compound, system, functional, remark, "H dissociation energy to interstitial H 5.0 Å into a-InGaZnO4, EF at the VBM of a-InGaZnO4 [eV]", "binding energy relative to interstitial H 5.0 Å into amorphous InGaZnO4, bound positive, midgap Fermi level of amorphous InGaZnO4 [eV]", "H binding energy relative to interstitial H 5.0 Å into a-InGaZnO4, positive if bound, EF at the CBM of a-InGaZnO4 [eV]"
C_O+H near the a-SiO2/a-InGaZnO4 interface (model 2), 3.7 Å into the amorphous InGaZnO4 from interface 1, r2SCAN, one site in one model; includes a wider rearrangement of the stack; an unsure charge correction; the passivant doesn't stay bonded at the defect; its depth differs with its charge; not checked against measurements, -0.51, -0.51, -0.51